Q: What does PBEsol + transition-state theory with r2SCAN vibrations give for complex of one Hf atom on an Si site and one Si vacancy in hafnium monosilicide [Pnma] (remark: the same calculation in r2SCAN missed its lab check on diffusion in compounds)?
A: The lg D of the migrating defect in the [001] direction (c axis), D in cm² s⁻¹, 300 °C is -31.9.

Task: estimate the r2SCAN+rVV10 result for one H2 molecule in vitreous Ta2O5 (at one cell's limiting aperture, a ring window of 5 Ta and 5 O atoms, centered 1.83 Å from the closest atom of the undeformed glass, nearest contact H–O 2.14 Å) (remark: a learned potential made the glass).
Answer: jump length across the barrier 3.1 Å, net displacement of the most displaced host atom in the barrier-crossing event 0.3 Å, saddle-point energy of that single hop relative to its higher-energy endpoint (lower-precision settings) 0.05 eV and Em of that single hop from its lower-energy site (coarser settings) 0.32 eV

Task: estimate the rev-vdW-DF2 result for the band of the N-H stretch of hydrogen-bonded NH bonded to two Si (2 modes per cell) at the reacting site after the step N-H* + SiMe2(NMe2)2 → N-SiMe(NMe2)2* + CH4 on β-Si3N4(0001) with surface densities of 6.0 nm⁻² for NH2 and 6.0 nm⁻² for NH (1.5 nm² surface cell) (remark: such values missed their lab check in r2SCAN+rVV10; the product may have lower forms).
Answer: intensity-weighted harmonic frequency ΣI_iω_i/ΣI_i 3202 cm-1

Task: estimate the rev-vdW-DF2 result for atomic N adsorbed on Si-terminated tetragonal MoSi2(112) (remark: this method missed its lab check; the surface itself rearranges).
Answer: reaction energy of formation from gaseous NH3 and gaseous H2 -0.11 eV

Q: What does LAK on r2SCAN geometries give for a Ga atom (bonded to 4 O; 3.87 Å from the defect) at an O vacancy (charge 0; the missing O was bonded to 1 In, 1 Ga and 2 Zn; nearest metals In at 1.7 Å, Zn at 1.9 Å, Zn at 2.1 Å, Ga at 2.6 Å and In at 3.3 Å) in amorphous InGaZnO4 (remark: such values missed their lab check; a learned potential made the glass)?
A: The NQCC C_Q for Ga-71 is 24.6 MHz.

Q: What does optB88-vdW//rev-vdW-DF2 give for δ-molybdenum mononitride [P63mc] (remark: not checked against measurements)?
A: The ΔHf(298 K) from Mo(s) and N2(g, 1 bar), harmonic approximation is -0.575 eV/atom.

Q: What does DD-r2SCAN give for a Na substitutional on Hf in monoclinic hafnium(IV) oxide (total spin moment of 3 μB in the +2 charge state and 2 μB in the +1 charge state) (remark: the spin is unsure; the same atoms are lower as another defect; such values missed their lab check)?
A: The effective phonon energy at charge +2, +2/+1 configuration coordinate is 26 meV, the Franck–Condon shift dFC in charge state +1, from the geometry of charge state +2 is 1.48 eV, the Huang–Rhys factor on the q = +1 potential energy surface, starting from the q = +2 structure is 44, the effective phonon energy at charge +1, +2/+1 configuration coordinate is 30 meV and the spectral width of the emission at T = 0 K (e⁻ capture, initial q = +2) is 0.58 eV.

Task: estimate the r2SCAN+rVV10//rev-vdW-DF2 result for an adlayer of ScCp on Sc/Si-terminated ScSi(010) (axes c < a < b) (supercell area of 1.16 nm²) (remark: not checked against measurements; lies above a mixture of thinner and denser layers in rev-vdW-DF2).
Answer: average formation energy per adsorbate at a coverage of 2.6 nm⁻², relative to bulk Sc and gas-phase CH4 and H2 4.53 eV